Calculated properties

We ran HSE06 on the (100) MnRaSbF surface in P4/nmm (d$_{slab}$ = 9.0 Å) (remark: not the ground state; doubtful: it includes the strain energy of another functional's geometry) and found that its E$_{surf}$ is 1.0 J m⁻².

We ran PBEsol on the (100) Ga$_2$InBaGe surface in C2 (d$_{slab}$ = 9.7 Å) and found that its E$_{surf}$ is 0.5 J m⁻².

We ran PET-MAD-S 1.6 (machine-learned potential) on the (101) Al$_4$Ir$_5$Mo surface in P4/mmm (d$_{slab}$ = 8.6 Å) and found that its E$_{surf}$ is 2.9 J m⁻².

When the (11-20) surface of Hg3ZnSe2Te2 in R3m (11.0 Å film) is calculated with PBEsol, the E$_{surf}$ is 0.1 J m⁻².